Simulation summary

compound; space group; method; result
Pt4ScCa2Si3; P-4m2, #115; r2SCAN meta-GGA; "σ_abs/V for a small spherical nanoparticle in water at λ = 400–700 nm 21 μm²/μm³; σ_abs/V for a small spherical nanoparticle in water at λ = 700–1350 nm 8.1 μm²/μm³"
CaLaPt10; Pmmm; r2SCAN meta-GGA; bulk modulus K 190 GPa
LiC4PN4F2; Pbcm, #57; r2SCAN meta-GGA; "mean Bader atomic volume of lithium 3.3 Å^3; mean Bader atomic volume of carbon 11.1 Å^3; mean Bader atomic volume of phosphorus 3.0 Å^3; mean Bader atomic volume of nitrogen 23.6 Å^3; mean Bader atomic volume of fluorine 15.7 Å^3"
RhZnLa2O6; R-3, #148; r2SCAN meta-GGA; average spin moment per Rh atom including induced moments 1 μ_B